| Compound | Symmetry | System | Functional | Remark | Result |
|---|---|---|---|---|---|
| Ba<sub>2</sub>BiNbO<sub>6</sub> | Cmc2<sub>1</sub> | - | DFT-PBE | - | ρ<sub>calc</sub> 5.45 g/cc; cohesion energy 5.68 eV/atom |
| V<sub>2</sub>MoO<sub>8</sub> | C2 | - | DFT-r2SCAN | - | E<sub>f</sub> -2.28 eV/atom |
| KPF<sub>6</sub> | P6<sub>3</sub>/m | - | DFT-HSE06 | - | calculated band gap 9.93 eV |
| Er<sub>2</sub>Cl<sub>3</sub> | C2/m | - | DFT-HSE06 | 4f levels left out | calculated smallest direct gap 1.49 eV |
| Ac<sub>2</sub>NiFeO<sub>6</sub> | Fm-3m | - | DFT-r2SCAN | - | E<sub>f</sub> -2.64 eV/atom |
| YNi3ZnB | #191 | - | DFT-r2SCAN | - | volume 12.7 A^3/atom |
| NbI<sub>4</sub> | Cmc2<sub>1</sub> | - | DFT-HSE06 | - | calculated band gap 1.01 eV |
| LiCaSb | Pnma | - | DFT-PBE | - | ρ<sub>calc</sub> 3.78 g/cc; energy relative to competing phases -110 meV/atom; cohesion energy 3.02 eV/atom |
| MnF<sub>2</sub>·H<sub>2</sub>O | Amm2 | - | r2SCAN+U+rVV10 | - | maximum local magnetic moment 4.17 Bohr magnetons; net magnetization 0.00 T; magnetic energy difference ΔE = E<sub>other</sub> − E<sub>FM</sub> (lowest-energy other order) -12 meV per magnetic atom |
| Ag<sub>3</sub>Au<sub>3</sub>Sb<sub>2</sub>S<sub>6</sub> | P1 | gap: HSE06, wavelength: 589, thickness: 500 | an independent-particle absorption spectrum (r2SCAN+rVV10, shifted to HSE06's gap) | - | calculated absorption onset offset E<sub>onset</sub> − E<sub>g</sub> 0.55 eV; spread in the absorption edge across light polarizations 0.18 eV; α at λ = 589 nm 0.43 per μm; photovoltaic efficiency limit for an absorber thickness of 500 nm 14.0 %; index of refraction at 589 nm 3.62; optical anisotropy Δn (589 nm) 0.362 |
| KSbP<sub>2</sub>S<sub>6</sub> | P2<sub>1</sub> | - | DFT-r2SCAN | - | ρ<sub>calc</sub> 2.68 g/cc; energy relative to competing phases -25 meV/atom; cohesion energy 3.37 eV/atom |
| CsHg2Cl3 | P4/mmm | - | DFT-HSE06 | - | E<sub>f</sub> -1.06 eV/atom |